{"compound": "AlAs3Ga3P", "space_group": "P3m1, no. 156", "system": "+2% biaxial strain in the (0001) plane", "method": "r2SCAN", "lowest optical phonon frequency at Γ (imaginary shown as negative) [cm^-1]": 53.27}
{"compound": "HfPt2", "space_group": "I4/mmm, no. 139", "method": "PBEsol", "lowest optical phonon frequency at Γ (imaginary shown as negative) [cm^-1]": 89.88}
{"compound": "Ti3Au", "space_group": "P4/mmm", "system": "on the lattice of Ti3Cu", "method": "r2SCAN", "lowest optical phonon frequency at Γ (imaginary shown as negative) [cm^-1]": 116.7}
{"compound": "AlN7Sc6", "space_group": "Immm, no. 71", "system": "-1.6% biaxial strain in the (001) plane", "method": "PET-OMAD-S (machine-learned potential)", "lowest optical phonon frequency at Γ (imaginary shown as negative) [cm^-1]": 149.9}
{"compound": "Ag2BaMg", "space_group": "R-3m, no. 166", "method": "HSE06", "lowest optical phonon frequency at Γ (imaginary shown as negative) [cm^-1]": 60.88}
{"compound": "Zn2SeTe", "space_group": "I-42d", "method": "r2SCAN", "lowest optical phonon frequency at Γ (imaginary shown as negative) [cm^-1]": 63.87, "average κ_L at 300 K [W m⁻¹ K⁻¹]": 11.12, "in-plane (⊥ c) lattice thermal conductivity at 300 K [W m⁻¹ K⁻¹]": 11.09, "lattice thermal conductivity in the c direction at 300 K [W m⁻¹ K⁻¹]": 11.19, "mean κ_lat of the monoisotopic crystal at T = 300 K [W m⁻¹ K⁻¹]": 11.58}
{"compound": "α-mercury sulfide", "method": "rev-vdW-DF2", "lowest optical phonon frequency at Γ (imaginary shown as negative) [cm^-1]": 34.75, "average κ_L at 300 K [W m⁻¹ K⁻¹]": 0.985, "in-plane (⊥ c) lattice thermal conductivity at 300 K [W m⁻¹ K⁻¹]": 0.850, "lattice thermal conductivity in the c direction at 300 K [W m⁻¹ K⁻¹]": 1.256, "mean κ_lat of the monoisotopic crystal at T = 300 K [W m⁻¹ K⁻¹]": 0.989}
{"compound": "Ag2EuSi2", "space_group": "I4/mmm, no. 139", "method": "HSE06", "lowest optical phonon frequency at Γ (imaginary shown as negative) [cm^-1]": 95.03}
{"compound": "Sc4InAl", "space_group": "P-6m2", "system": "+4.5% shear strain between [0001] and [1-100]", "method": "PET-MAD-S 1.6 (machine-learned potential)", "lowest optical phonon frequency at Γ (imaginary shown as negative) [cm^-1]": 77.03}
{"compound": "Cd2SnO4 (cadmium stannate)", "space_group": "Pbam, no. 55", "method": "r2SCAN", "lowest optical phonon frequency at Γ (imaginary shown as negative) [cm^-1]": 76.91}
{"compound": "Y2PtGe", "space_group": "Amm2", "method": "r2SCAN", "lowest optical phonon frequency at Γ (imaginary shown as negative) [cm^-1]": 84.71}
{"compound": "β1-AlCu3", "space_group": "Fm-3m, no. 225", "system": "-1% uniaxial strain along [001]", "method": "PET-OMAD-S (machine-learned potential)", "lowest optical phonon frequency at Γ (imaginary shown as negative) [cm^-1]": 152.6}